Relaxed structures from a DFT study of Sb on Se's site in Ge4SeS3 (P-1)

They can include metastable forms and reference structures, such as a clean host or a free molecule. Learned potentials proposed many of the starting structures, and made any amorphous part.

A periodic cell (Ge32S24SbSe7, charge -1), relaxed in r2SCAN+rVV10 with forces of up to 0.15 eV/Å left:
64
Lattice="2.3529 -11.3034 -0.0003 -11.5463 -0.0593 -0.0006 -3.515 2.8268 -10.6645" pbc="T T T"
Ge -6.833 -7.455 -9.404
Ge -1.067 -7.419 -9.434
Ge -10.256 -4.63 -9.372
Ge -4.487 -4.624 -9.373
Ge -8.058 -1.763 -9.442
Ge -2.251 -1.751 -9.424
Ge -11.525 1.032 -9.356
Ge -5.747 1.032 -9.385
S -3.472 -7.849 -9.159
S -9.212 -7.851 -9.076
S -12.647 -5.034 -9.147
S -6.873 -5.026 -9.073
S -10.412 -2.21 -9.074
S -4.617 -2.214 -9.074
S -8.143 0.651 -9.071
S -13.908 0.593 -9.049
S -3.9 -5.077 -7.017
S -9.715 -5.01 -7.008
S -10.995 0.636 -7.002
S -5.249 0.614 -7.015
Se -6.345 -7.779 -6.915
Se -7.537 -2.142 -6.947
Se -1.748 -2.145 -6.941
Sb -0.649 -7.711 -6.76
Ge -3.769 -7.478 -6.789
Ge -1.536 -4.686 -6.779
Ge -9.533 -7.412 -6.691
Ge -7.371 -4.649 -6.711
Ge -10.821 -1.768 -6.699
Ge -5.053 -1.752 -6.707
Ge -2.874 0.925 -6.659
Ge -8.617 1.011 -6.693
Ge -1.82 -6.827 -4.136
Ge -9.93 -9.539 -3.981
Ge -4.128 -9.525 -3.969
Ge -7.681 -6.75 -3.97
Ge -3.109 -1.119 -3.953
Ge -11.111 -3.884 -3.943
Ge -5.294 -3.88 -3.948
Ge -8.895 -1.098 -3.936
S -7.556 -9.157 -3.658
Se -10.914 -6.397 -3.713
Se -5.168 -6.387 -3.714
S -8.734 -3.495 -3.656
Se -12.148 -0.761 -3.72
Se -6.38 -0.745 -3.726
S -1.748 -9.217 -3.646
S -2.935 -3.518 -3.629
S -4.611 -9.177 -1.598
S 1.142 -9.124 -1.615
S -8.087 -6.319 -1.584
S -2.276 -6.346 -1.608
S -5.813 -3.515 -1.579
S -0.016 -3.492 -1.572
S -9.284 -0.666 -1.559
S -3.499 -0.678 -1.565
Ge -7.016 -9.548 -1.29
Ge -1.241 -9.546 -1.288
Ge -2.397 -3.962 -1.271
Ge -8.206 -3.912 -1.294
Ge -10.465 -6.768 -1.218
Ge -4.619 -6.76 -1.229
Ge -11.655 -1.112 -1.201
Ge -5.869 -1.097 -1.225

A periodic cell (Ge32S24SbSe7, charge +1), relaxed in r2SCAN+rVV10 with forces of up to 0.13 eV/Å left:
64
Lattice="2.3529 -11.3034 -0.0003 -11.5463 -0.0593 -0.0006 -3.515 2.8268 -10.6645" pbc="T T T"
Ge -1.242 -7.231 -9.854
Ge -6.671 -7.456 -9.426
Ge -10.317 -4.636 -9.403
Ge -4.528 -4.536 -9.376
Ge -8.036 -1.813 -9.439
Ge -11.387 1.026 -9.342
Ge -5.638 1.006 -9.29
S -3.5 -7.822 -9.217
S -12.751 -4.939 -9.181
Ge -2.299 -1.473 -9.229
S -9.013 -7.89 -9.113
S -6.885 -5.041 -9.082
S -10.413 -2.228 -9.077
S -8.037 0.605 -9.072
S -4.628 -2.094 -9.029
S -13.772 0.973 -8.895
Sb -0.409 -8.19 -7.379
S -9.804 -5.1 -7.054
S -3.988 -4.996 -7.041
S -10.884 0.61 -6.997
Se -6.187 -7.824 -6.933
Ge -3.694 -7.389 -6.855
Se -7.579 -2.208 -6.938
Ge -9.421 -7.486 -6.758
Ge -1.621 -4.677 -6.82
Se -1.759 -2.113 -6.832
S -5.347 0.612 -6.848
Ge -7.445 -4.722 -6.716
Ge -10.762 -1.796 -6.694
Ge -8.495 0.944 -6.685
Ge -5.107 -1.789 -6.636
Ge -3.265 1.092 -5.703
Ge -9.915 -9.573 -3.996
Ge -4.308 -9.555 -3.989
Ge -7.718 -6.762 -3.967
Ge -11.066 -3.873 -3.965
Ge -8.85 -1.159 -3.975
Ge -2.004 -6.589 -3.929
Ge -5.266 -3.904 -3.947
Ge -3.06 -1.198 -3.938
Se -10.994 -6.415 -3.804
Se -12.115 -0.78 -3.762
S -7.573 -9.183 -3.672
S -1.896 -9.094 -3.717
Se -5.179 -6.424 -3.739
S -8.693 -3.549 -3.669
Se -6.361 -0.756 -3.706
S -2.869 -3.6 -3.618
S -4.636 -9.194 -1.622
S 1.092 -9.112 -1.628
S -8.109 -6.361 -1.601
S -5.765 -3.548 -1.587
S 0.022 -3.493 -1.569
S -9.267 -0.706 -1.603
S -3.46 -0.685 -1.588
S -2.3 -6.346 -1.545
Ge -7.027 -9.603 -1.317
Ge -1.268 -9.594 -1.291
Ge -10.507 -6.729 -1.312
Ge -8.173 -3.932 -1.3
Ge -11.626 -1.133 -1.277
Ge -4.71 -6.777 -1.234
Ge -2.364 -3.921 -1.248
Ge -5.834 -1.137 -1.212

A periodic cell (Ge32S24SbSe7, charge +1, atomic moments summing to 1.3 μB), relaxed in r2SCAN+rVV10:
64
Lattice="2.3529 -11.3034 -0.0003 -11.5463 -0.0593 -0.0006 -3.515 2.8268 -10.6645" pbc="T T T"
Ge -1.134 -7.404 -9.56
Ge -6.844 -7.444 -9.414
Ge -10.268 -4.638 -9.407
Ge -4.53 -4.623 -9.416
Ge -8.021 -1.789 -9.445
Ge -2.234 -1.781 -9.433
Ge -5.7 0.99 -9.405
Ge -11.444 1.011 -9.321
S -3.468 -7.882 -9.183
S -12.694 -5.031 -9.205
S -6.9 -5.03 -9.075
S -10.391 -2.222 -9.089
S -4.608 -2.213 -9.083
S -8.076 0.628 -9.072
S -9.206 -7.879 -9.015
S -13.839 0.574 -9.016
S -3.936 -5.074 -7.041
S -9.731 -5.005 -7.013
S -10.915 0.589 -6.985
S -5.189 0.571 -7.009
Se -6.286 -7.811 -6.927
Sb -0.611 -7.682 -6.866
Ge -1.593 -4.719 -6.86
Se -7.514 -2.158 -6.941
Se -1.724 -2.181 -6.93
Ge -3.766 -7.462 -6.816
Ge -7.377 -4.663 -6.7
Ge -10.755 -1.822 -6.711
Ge -5.025 -1.824 -6.717
Ge -2.888 0.932 -6.705
Ge -8.541 0.97 -6.688
Ge -9.491 -7.364 -6.635
Ge -9.926 -9.535 -3.966
Ge -4.171 -9.509 -3.97
Ge -11.084 -3.885 -3.96
Ge -5.312 -3.852 -3.962
Ge -8.861 -1.14 -3.976
Ge -3.078 -1.077 -3.99
Ge -7.698 -6.743 -3.919
Ge -1.936 -6.702 -3.906
Se -10.952 -6.406 -3.716
Se -5.17 -6.376 -3.744
S -8.713 -3.532 -3.654
S -2.942 -3.473 -3.677
Se -12.132 -0.758 -3.724
Se -6.364 -0.726 -3.725
S -7.564 -9.153 -3.626
S -1.799 -9.113 -3.649
S -4.659 -9.167 -1.601
S 1.114 -9.122 -1.611
S -5.788 -3.512 -1.591
S -0.017 -3.471 -1.578
S -9.261 -0.698 -1.595
S -3.495 -0.644 -1.626
S -8.08 -6.342 -1.548
S -2.321 -6.292 -1.541
Ge -7.03 -9.599 -1.292
Ge -1.26 -9.537 -1.307
Ge -8.179 -3.915 -1.287
Ge -2.416 -3.865 -1.307
Ge -10.466 -6.765 -1.227
Ge -4.708 -6.74 -1.249
Ge -11.622 -1.117 -1.246
Ge -5.856 -1.096 -1.237

A periodic cell (Ge32S24SbSe7, charge +3), relaxed in r2SCAN+rVV10 with forces of up to 0.14 eV/Å left:
64
Lattice="2.3529 -11.3034 -0.0003 -11.5463 -0.0593 -0.0006 -3.515 2.8268 -10.6645" pbc="T T T"
Ge -1.36 -7.212 -9.98
Ge -6.687 -7.432 -9.443
Ge -10.356 -4.678 -9.421
Ge -4.584 -4.542 -9.383
Ge -8.044 -1.846 -9.406
Ge -2.328 -1.618 -9.322
Ge -11.252 0.962 -9.349
Ge -5.648 0.996 -9.267
S -3.55 -7.837 -9.233
S -9.001 -7.946 -9.124
S -12.769 -5.004 -9.144
S -6.932 -5.042 -9.094
S -10.426 -2.261 -9.071
S -13.688 0.865 -9.083
S -4.684 -2.113 -9.034
S -8.018 0.591 -9.039
Sb -0.4 -8.452 -7.559
S -9.854 -5.213 -7.081
Se -6.202 -7.822 -6.957
S -4.053 -4.967 -7.044
S -10.893 0.597 -6.975
Se -7.599 -2.264 -6.908
Se -1.796 -2.048 -6.885
Ge -9.495 -7.583 -6.803
Ge -3.729 -7.344 -6.827
S -5.351 0.516 -6.79
Ge -7.491 -4.794 -6.72
Ge -1.696 -4.613 -6.738
Ge -10.79 -1.821 -6.701
Ge -8.511 0.949 -6.656
Ge -5.112 -1.906 -6.644
Ge -3.398 1.019 -5.625
Ge -8.786 -1.192 -4.052
Ge -9.841 -9.563 -3.953
Ge -4.323 -9.51 -3.969
Ge -7.717 -6.733 -3.966
Ge -11.003 -3.894 -3.978
Ge -5.351 -3.819 -3.961
Ge -1.952 -6.537 -3.95
Ge -2.944 -1.048 -3.867
Se -5.182 -6.355 -3.781
S -1.894 -9.022 -3.717
Se -10.965 -6.424 -3.735
S -8.641 -3.571 -3.657
S -2.937 -3.4 -3.718
Se -12.056 -0.767 -3.668
Se -6.311 -0.715 -3.678
S -7.527 -9.165 -3.626
S -4.656 -9.144 -1.6
S -8.076 -6.346 -1.58
S -2.338 -6.244 -1.595
S -5.736 -3.52 -1.577
S 0.026 -3.481 -1.56
S -9.179 -0.718 -1.645
S -3.452 -0.6 -1.615
S 1.133 -9.087 -1.53
Ge -6.995 -9.63 -1.295
Ge -4.745 -6.695 -1.273
Ge -8.139 -3.922 -1.271
Ge -2.389 -3.821 -1.293
Ge -1.259 -9.526 -1.223
Ge -10.451 -6.671 -1.228
Ge -11.465 -1.169 -1.18
Ge -5.833 -1.118 -1.194

A periodic cell (Ge32S24SbSe7, atomic moments summing to 0.6 μB), relaxed in r2SCAN+rVV10:
64
Lattice="2.3529 -11.3034 -0.0003 -11.5463 -0.0593 -0.0006 -3.515 2.8268 -10.6645" pbc="T T T"
Ge -1.133 -7.368 -9.59
Ge -6.839 -7.448 -9.389
Ge -10.274 -4.622 -9.408
Ge -4.493 -4.633 -9.377
Ge -8.033 -1.782 -9.445
Ge -2.214 -1.754 -9.386
Ge -5.704 0.996 -9.403
Ge -11.473 1.02 -9.315
S -3.477 -7.87 -9.192
S -12.689 -5.013 -9.192
S -6.879 -5.03 -9.065
S -10.406 -2.207 -9.092
S -4.592 -2.227 -9.073
S -8.093 0.634 -9.085
S -9.211 -7.867 -9.012
S -13.855 0.596 -9.011
Sb -0.603 -7.74 -6.957
S -3.896 -5.081 -7.02
S -9.752 -4.983 -7.023
Se -7.52 -2.154 -6.95
S -10.916 0.614 -6.982
S -5.218 0.614 -7.031
Se -6.283 -7.81 -6.913
Se -1.717 -2.164 -6.903
Ge -3.737 -7.47 -6.838
Ge -1.534 -4.718 -6.828
Ge -7.399 -4.658 -6.701
Ge -10.764 -1.797 -6.705
Ge -5.032 -1.762 -6.712
Ge -8.536 0.973 -6.702
Ge -9.509 -7.355 -6.627
Ge -2.855 0.898 -6.639
Ge -9.943 -9.535 -4.001
Ge -4.168 -9.529 -3.987
Ge -11.093 -3.872 -3.958
Ge -5.289 -3.879 -3.957
Ge -8.859 -1.134 -3.965
Ge -3.087 -1.127 -3.974
Ge -7.699 -6.755 -3.933
Ge -1.931 -6.741 -3.942
Se -10.955 -6.402 -3.751
S -1.792 -9.157 -3.683
Se -5.169 -6.4 -3.735
S -8.717 -3.529 -3.653
Se -12.131 -0.753 -3.738
Se -6.353 -0.741 -3.729
S -7.583 -9.163 -3.647
S -2.919 -3.53 -3.636
S -4.637 -9.186 -1.613
S 1.106 -9.122 -1.637
S -8.088 -6.341 -1.56
S -2.283 -6.338 -1.56
S -5.785 -3.537 -1.591
S -0.005 -3.494 -1.577
S -9.265 -0.686 -1.59
S -3.472 -0.676 -1.593
Ge -7.026 -9.584 -1.303
Ge -1.269 -9.554 -1.325
Ge -10.481 -6.766 -1.256
Ge -4.671 -6.769 -1.251
Ge -8.181 -3.922 -1.285
Ge -2.392 -3.917 -1.285
Ge -11.632 -1.125 -1.25
Ge -5.84 -1.118 -1.231

A periodic cell (Ge32S24SbSe7, charge +2, atomic moments summing to 0.7 μB), relaxed in r2SCAN+rVV10:
64
Lattice="2.3529 -11.3034 -0.0003 -11.5463 -0.0593 -0.0006 -3.515 2.8268 -10.6645" pbc="T T T"
Ge -1.291 -7.226 -9.913
Ge -6.674 -7.443 -9.433
Ge -10.332 -4.649 -9.419
Ge -4.539 -4.542 -9.377
Ge -8.037 -1.826 -9.43
Ge -2.302 -1.531 -9.258
Ge -11.323 1.002 -9.343
Ge -5.642 0.996 -9.286
S -3.516 -7.838 -9.227
S -12.757 -4.965 -9.17
S -9.002 -7.911 -9.113
S -6.896 -5.041 -9.087
S -10.415 -2.238 -9.076
S -8.024 0.6 -9.056
S -4.644 -2.106 -9.022
S -13.728 0.921 -8.971
Sb -0.387 -8.309 -7.458
S -9.822 -5.145 -7.07
S -4.009 -4.989 -7.042
S -10.881 0.607 -6.985
Se -6.189 -7.824 -6.944
Se -7.578 -2.234 -6.927
Se -1.764 -2.091 -6.85
Ge -9.446 -7.518 -6.769
Ge -3.706 -7.375 -6.846
Ge -1.643 -4.656 -6.789
S -5.333 0.559 -6.82
Ge -7.461 -4.753 -6.72
Ge -10.763 -1.804 -6.698
Ge -8.498 0.948 -6.669
Ge -5.101 -1.851 -6.637
Ge -3.335 1.064 -5.657
Ge -9.89 -9.565 -3.966
Ge -4.325 -9.534 -3.978
Ge -7.723 -6.754 -3.963
Ge -11.042 -3.88 -3.976
Ge -5.32 -3.866 -3.953
Ge -8.82 -1.18 -4.016
Ge -1.99 -6.56 -3.943
Ge -3.007 -1.129 -3.913
Se -10.988 -6.417 -3.779
Se -5.186 -6.393 -3.755
S -1.906 -9.051 -3.715
S -8.673 -3.563 -3.667
S -2.916 -3.509 -3.668
Se -12.092 -0.773 -3.716
Se -6.34 -0.736 -3.691
S -7.558 -9.179 -3.642
S -4.653 -9.175 -1.608
S 1.1 -9.098 -1.584
S -8.102 -6.353 -1.59
S -2.327 -6.294 -1.572
S -5.759 -3.535 -1.579
S 0.017 -3.493 -1.569
S -9.228 -0.717 -1.626
S -3.464 -0.64 -1.612
Ge -7.017 -9.622 -1.302
Ge -1.269 -9.56 -1.262
Ge -10.49 -6.701 -1.28
Ge -4.732 -6.74 -1.25
Ge -8.167 -3.925 -1.287
Ge -2.385 -3.871 -1.273
Ge -11.552 -1.156 -1.239
Ge -5.839 -1.126 -1.203

A periodic cell (Ge32S24SbSe7, charge +3), relaxed in r2SCAN+rVV10 with forces of up to 0.11 eV/Å left:
64
Lattice="2.3529 -11.3034 -0.0003 -11.5463 -0.0593 -0.0006 -3.515 2.8268 -10.6645" pbc="T T T"
Ge -6.872 -7.345 -9.545
Ge -4.611 -4.561 -9.451
Ge -2.303 -1.846 -9.478
Ge -8.071 -1.742 -9.454
Ge -11.341 0.907 -9.5
Ge -10.291 -4.72 -9.378
Ge -5.617 1.058 -9.415
S -9.266 -7.944 -9.25
S -13.787 0.559 -9.323
S -3.435 -7.806 -9.163
S -12.725 -5.097 -9.154
S -6.988 -4.936 -9.132
S -10.459 -2.308 -9.091
S -4.696 -2.15 -9.146
S -8.011 0.709 -9.105
Ge -1.242 -7.307 -8.407
S -4.085 -4.957 -7.067
S -10.841 0.554 -7.111
Ge -9.081 -7.467 -6.999
S -9.686 -5.212 -6.986
Se -7.598 -2.084 -6.96
S -4.947 0.609 -7.029
Ge -2.615 0.555 -7.042
Se -6.588 -7.705 -6.922
Se -1.901 -1.849 -6.908
Ge -3.621 -7.273 -6.808
Ge -1.743 -4.908 -6.813
Ge -10.824 -1.806 -6.752
Ge -5.059 -1.812 -6.757
Ge -8.526 1.044 -6.762
Ge -7.336 -4.592 -6.731
Sb -11.205 -8.466 -5.635
Ge -4.228 -9.494 -3.997
Ge -11.097 -3.846 -4.007
Ge -5.375 -3.822 -3.998
Ge -8.852 -1.148 -4.018
Ge -3.189 -1.045 -3.954
Ge -7.775 -6.718 -3.925
Ge -2.116 -6.605 -3.826
Se -5.277 -6.358 -3.755
Se -12.151 -0.771 -3.794
Se -6.351 -0.71 -3.788
Ge -9.756 -9.69 -3.712
S -7.542 -9.175 -3.675
S -8.715 -3.558 -3.697
S -2.992 -3.43 -3.688
S -1.863 -9.035 -3.634
Se -11.104 -6.375 -3.615
S -4.685 -9.155 -1.609
S 1.157 -9.168 -1.569
S -8.106 -6.347 -1.573
S -5.829 -3.498 -1.619
S -0.044 -3.505 -1.632
S -9.222 -0.746 -1.644
S -3.501 -0.628 -1.607
S -2.445 -6.224 -1.515
Ge -7.02 -9.649 -1.259
Ge -1.27 -9.538 -1.304
Ge -8.211 -3.897 -1.336
Ge -2.477 -3.794 -1.32
Ge -5.89 -1.083 -1.295
Ge -4.825 -6.715 -1.246
Ge -11.591 -1.173 -1.237
Ge -10.425 -6.796 -1.128

A periodic cell (Ge32S24SbSe7, charge +3), relaxed in r2SCAN+rVV10 with forces of up to 0.21 eV/Å left:
64
Lattice="2.3529 -11.3034 -0.0003 -11.5463 -0.0593 -0.0006 -3.515 2.8268 -10.6645" pbc="T T T"
Ge -12.774 -7.39 -10.133
Ge -6.795 -7.416 -9.492
Ge -8.005 -1.815 -9.479
Ge -2.298 -1.744 -9.465
Ge -10.3 -4.626 -9.371
Ge -4.626 -4.572 -9.403
Ge -5.554 0.947 -9.449
S -3.372 -7.9 -9.301
Ge -11.285 1 -9.346
S -12.759 -5.006 -9.221
S -13.764 0.611 -9.203
S -7.944 0.603 -9.164
S -6.982 -5.017 -9.071
S -10.406 -2.198 -9.128
S -4.671 -2.145 -9.117
S -9.14 -7.907 -9.008
S -4.062 -5.018 -7.074
Se -5.997 -7.877 -7.041
S -9.906 -4.981 -6.984
Se -7.547 -2.122 -6.965
Se -1.768 -2.015 -6.972
S -10.747 0.623 -7.014
S -4.98 0.615 -7.024
Ge -3.536 -7.407 -6.934
Ge -2.646 0.609 -6.873
Ge -1.744 -4.648 -6.846
Ge -10.694 -1.777 -6.77
Ge -8.316 0.917 -6.799
Ge -8.875 -7.16 -6.7
Ge -7.483 -4.667 -6.694
Ge -5.044 -1.823 -6.726
Sb -11.084 -8.248 -5.628
Ge -11.054 -3.898 -4.115
Ge -8.814 -1.176 -4.062
Ge -4.211 -9.521 -3.987
Ge -5.408 -3.836 -4.021
Ge -3.225 -1.027 -3.988
Ge -7.819 -6.698 -3.877
Ge -2.161 -6.635 -3.834
Se -5.304 -6.376 -3.782
Se -12.165 -0.757 -3.835
Se -6.326 -0.737 -3.779
Ge -9.748 -9.671 -3.741
S -7.542 -9.151 -3.715
S -8.694 -3.584 -3.706
S -3.015 -3.42 -3.742
S -1.897 -9.047 -3.59
Se -11.149 -6.427 -3.578
S -0.044 -3.496 -1.702
S -9.202 -0.743 -1.67
S -4.664 -9.162 -1.61
S -5.798 -3.524 -1.632
S -3.503 -0.636 -1.631
S 1.146 -9.137 -1.542
S -8.063 -6.308 -1.489
S -2.469 -6.205 -1.526
Ge -2.493 -3.777 -1.381
Ge -6.961 -9.637 -1.327
Ge -1.375 -9.565 -1.255
Ge -4.838 -6.697 -1.256
Ge -8.183 -3.866 -1.307
Ge -11.535 -1.195 -1.349
Ge -5.873 -1.113 -1.268
Ge -10.314 -6.739 -0.843

A periodic cell (Ge32S24SbSe7, charge +3, atomic moments summing to 1.2 μB), relaxed in r2SCAN+rVV10 with forces of up to 0.24 eV/Å left:
64
Lattice="2.3529 -11.3034 -0.0003 -11.5463 -0.0593 -0.0006 -3.515 2.8268 -10.6645" pbc="T T T"
Ge -1.287 -7.254 -10.048
Ge -6.877 -7.381 -9.51
Ge -8.002 -1.8 -9.459
Ge -10.276 -4.694 -9.367
Ge -4.601 -4.563 -9.393
Ge -2.249 -1.819 -9.433
Ge -5.621 1.028 -9.398
Ge -11.349 0.932 -9.343
S -3.445 -7.837 -9.159
S -9.253 -7.926 -9.071
S -12.708 -5.057 -9.138
S -6.981 -4.98 -9.08
S -10.383 -2.27 -9.121
S -4.631 -2.148 -9.091
S -13.778 0.558 -9.111
S -8.011 0.629 -9.124
Se -6.26 -7.809 -6.992
S -9.767 -5.098 -6.974
S -4.041 -4.977 -7.042
S -10.824 0.54 -7.01
S -5.083 0.66 -7.009
Se -1.716 -2.191 -6.933
Se -7.545 -2.117 -6.944
Ge -9.08 -7.351 -6.789
Ge -3.744 -7.348 -6.793
Ge -1.669 -4.758 -6.76
Ge -10.699 -1.877 -6.764
Ge -2.732 0.516 -6.826
Ge -8.441 0.948 -6.769
Ge -7.381 -4.618 -6.694
Ge -5.044 -1.766 -6.713
Sb -11.316 -8.426 -5.725
Ge -4.222 -9.525 -3.99
Ge -11.089 -3.856 -3.992
Ge -5.381 -3.843 -3.992
Ge -8.835 -1.158 -4.034
Ge -3.228 -1.055 -3.964
Ge -7.817 -6.682 -3.918
Ge -2.097 -6.616 -3.81
Se -5.292 -6.383 -3.766
Se -12.184 -0.75 -3.823
Se -6.344 -0.733 -3.757
Ge -9.824 -9.66 -3.746
S -7.616 -9.14 -3.702
S -8.71 -3.55 -3.679
S -2.994 -3.445 -3.694
S -1.89 -9.051 -3.567
Se -11.091 -6.347 -3.553
S -4.709 -9.157 -1.614
S -5.802 -3.517 -1.607
S -0.052 -3.448 -1.623
S -9.259 -0.719 -1.646
S -3.51 -0.64 -1.591
S 1.081 -9.079 -1.54
S -8.129 -6.305 -1.548
S -2.463 -6.226 -1.497
Ge -7.018 -9.634 -1.307
Ge -8.188 -3.869 -1.301
Ge -2.5 -3.792 -1.317
Ge -11.609 -1.144 -1.302
Ge -1.388 -9.569 -1.234
Ge -4.844 -6.701 -1.247
Ge -5.887 -1.112 -1.248
Ge -10.457 -6.634 -1.054

A periodic cell (Ge32S24SbSe7, charge +2, atomic moments summing to 0.6 μB), relaxed in r2SCAN+rVV10:
64
Lattice="2.3529 -11.3034 -0.0003 -11.5463 -0.0593 -0.0006 -3.515 2.8268 -10.6645" pbc="T T T"
Ge -12.721 -7.213 -10.231
Ge -6.799 -7.446 -9.487
Ge -10.311 -4.563 -9.476
Ge -4.512 -4.699 -9.372
Ge -2.224 -1.785 -9.422
Ge -7.994 -1.739 -9.441
Ge -11.456 0.943 -9.384
Ge -5.52 0.911 -9.295
S -9.191 -7.894 -9.245
S -6.938 -5.016 -9.17
S -12.717 -4.937 -9.239
S -4.594 -2.284 -9.109
S -10.379 -2.174 -9.127
S -7.982 0.671 -9.076
S -13.857 0.597 -9.037
S -2.947 -7.95 -8.76
Sb -0.996 -7.814 -7.06
S -9.797 -5.05 -7.113
Ge -9.764 -7.413 -6.996
S -4.027 -4.981 -6.957
Se -7.519 -2.183 -6.963
S -5.129 0.437 -6.964
S -10.903 0.588 -7.028
Se -6.509 -7.789 -6.948
Se -1.729 -2.181 -6.919
Ge -7.436 -4.689 -6.778
Ge -1.631 -4.748 -6.849
Ge -4.999 -1.952 -6.712
Ge -10.757 -1.823 -6.746
Ge -2.813 0.843 -6.662
Ge -8.539 0.981 -6.719
Ge -4.184 -7.218 -6.09
Ge -9.815 -9.601 -4.055
Ge -4.086 -9.576 -3.98
Ge -7.728 -6.793 -4.002
Ge -11.078 -3.888 -4.016
Ge -5.277 -3.847 -3.981
Ge -8.807 -1.15 -4.033
Ge -3.047 -1.133 -3.952
Ge -1.939 -6.732 -3.871
Se -10.964 -6.437 -3.827
Se -12.07 -0.798 -3.78
Se -6.298 -0.771 -3.76
S -7.484 -9.206 -3.702
S -1.721 -9.157 -3.689
Se -5.194 -6.391 -3.736
S -8.696 -3.548 -3.725
S -2.899 -3.53 -3.641
S -8.088 -6.344 -1.655
S -4.495 -9.249 -1.596
S 1.141 -9.115 -1.62
S -5.767 -3.553 -1.62
S 0.028 -3.499 -1.615
S -9.194 -0.729 -1.648
S -3.429 -0.682 -1.58
S -2.223 -6.356 -1.508
Ge -6.904 -9.629 -1.378
Ge -1.283 -9.585 -1.358
Ge -8.171 -3.914 -1.36
Ge -10.471 -6.71 -1.328
Ge -2.371 -3.901 -1.281
Ge -11.553 -1.154 -1.325
Ge -5.805 -1.146 -1.251
Ge -4.548 -6.862 -1.084

A periodic cell (Ge32S24SbSe7, charge +1), relaxed in r2SCAN+rVV10:
64
Lattice="2.3529 -11.3034 -0.0003 -11.5463 -0.0593 -0.0006 -3.515 2.8268 -10.6645" pbc="T T T"
Ge -1.227 -7.537 -9.887
Ge -6.775 -7.443 -9.463
Ge -8.063 -1.82 -9.451
Ge -2.263 -1.805 -9.479
Ge -11.411 1.004 -9.453
Ge -5.769 0.999 -9.481
Ge -4.444 -4.59 -9.393
Ge -10.149 -4.771 -9.292
S -13.847 0.583 -9.268
S -3.506 -7.879 -9.22
S -9.16 -7.881 -9.143
S -6.807 -5.015 -9.102
S -10.42 -2.327 -9.094
S -4.637 -2.179 -9.144
S -8.135 0.614 -9.129
S -12.464 -5.431 -8.721
S -10.942 0.594 -7.086
S -5.155 0.653 -7.124
Se -6.321 -7.789 -6.972
Sb -0.584 -7.341 -6.952
S -9.53 -5.091 -6.98
S -3.985 -5.028 -6.999
Se -7.507 -2.142 -6.968
Se -1.816 -1.944 -6.959
Ge -2.842 1.149 -7.028
Ge -9.41 -7.485 -6.76
Ge -3.729 -7.457 -6.806
Ge -10.811 -1.797 -6.752
Ge -5.008 -1.737 -6.774
Ge -8.578 0.992 -6.754
Ge -7.203 -4.651 -6.715
Ge -1.819 -4.416 -6.263
Ge -9.875 -9.547 -3.98
Ge -4.142 -9.502 -4.028
Ge -7.685 -6.79 -3.965
Ge -11.023 -3.917 -4.02
Ge -5.361 -3.866 -4.014
Ge -8.834 -1.157 -4.045
Ge -3.1 -1.022 -4.038
Ge -1.951 -6.69 -3.922
Se -5.179 -6.382 -3.757
S -2.954 -3.448 -3.761
Se -12.118 -0.768 -3.796
Se -6.337 -0.727 -3.8
S -7.51 -9.201 -3.688
S -1.763 -9.093 -3.733
Se -10.969 -6.434 -3.749
S -8.659 -3.563 -3.7
S -4.591 -9.18 -1.65
S -9.235 -0.732 -1.664
S -3.485 -0.634 -1.665
S 1.172 -9.137 -1.578
S -8.081 -6.378 -1.589
S -2.307 -6.294 -1.561
S -5.775 -3.518 -1.633
S -0.003 -3.513 -1.649
Ge -6.966 -9.616 -1.351
Ge -1.255 -9.529 -1.363
Ge -2.4 -3.875 -1.355
Ge -10.454 -6.755 -1.263
Ge -4.699 -6.756 -1.261
Ge -8.157 -3.944 -1.33
Ge -11.596 -1.166 -1.344
Ge -5.856 -1.095 -1.299

A periodic cell (Ge32S24SbSe7, charge +1), relaxed in r2SCAN+rVV10:
64
Lattice="2.3529 -11.3034 -0.0003 -11.5463 -0.0593 -0.0006 -3.515 2.8268 -10.6645" pbc="T T T"
Ge -12.692 -7.185 -10.053
Ge -6.81 -7.421 -9.431
Ge -10.329 -4.543 -9.445
Ge -13.753 -1.847 -9.418
Ge -7.992 -1.738 -9.413
Ge -11.461 0.97 -9.393
Ge -4.487 -4.707 -9.298
Ge -5.54 0.941 -9.272
S -9.198 -7.87 -9.224
S -12.729 -4.923 -9.161
S -6.916 -5.003 -9.099
S -4.585 -2.295 -9.085
S -10.382 -2.152 -9.098
S -13.845 0.587 -9.065
S -7.991 0.677 -9.053
S -3.014 -7.944 -8.679
S -9.807 -5.035 -7.096
Sb -1.011 -7.79 -6.975
Ge -9.819 -7.414 -6.99
S -5.099 0.45 -6.956
S -10.928 0.617 -7.031
Se -6.552 -7.767 -6.919
S -3.999 -4.997 -6.902
Se -7.521 -2.157 -6.932
Se -1.746 -2.128 -6.928
Ge -7.447 -4.673 -6.734
Ge -1.589 -4.705 -6.709
Ge -4.986 -1.926 -6.705
Ge -10.791 -1.785 -6.725
Ge -2.766 0.897 -6.685
Ge -8.576 1.011 -6.707
Ge -4.145 -7.283 -6.184
Ge -9.866 -9.562 -3.99
Ge -7.747 -6.762 -3.97
Ge -11.104 -3.871 -3.992
Ge -5.297 -3.839 -3.964
Ge -8.832 -1.117 -4.003
Ge -4.124 -9.554 -3.94
Ge -1.954 -6.721 -3.893
Ge -3.073 -1.09 -3.935
Se -10.982 -6.412 -3.789
Se -12.096 -0.764 -3.756
S -7.522 -9.177 -3.667
Se -5.219 -6.38 -3.711
S -8.722 -3.515 -3.694
Se -6.317 -0.755 -3.728
S -1.757 -9.145 -3.644
S -2.926 -3.495 -3.618
S -4.549 -9.207 -1.558
S 1.131 -9.091 -1.552
S -8.123 -6.314 -1.617
S -5.788 -3.528 -1.595
S -0.006 -3.477 -1.598
S -9.228 -0.698 -1.619
S -3.448 -0.649 -1.552
S -2.274 -6.325 -1.51
Ge -6.949 -9.601 -1.338
Ge -1.296 -9.546 -1.309
Ge -10.504 -6.686 -1.278
Ge -8.192 -3.887 -1.328
Ge -2.399 -3.881 -1.258
Ge -11.598 -1.133 -1.284
Ge -5.825 -1.12 -1.221
Ge -4.618 -6.798 -1.143
